Simulation summary

rev-vdW-DF2 run on monoclinic Pt₃Si finished: shortest Pt-Pt distance = 2.786 Å, shortest Pt-Si distance = 2.354 Å, shortest Si-Si distance = 3.371 Å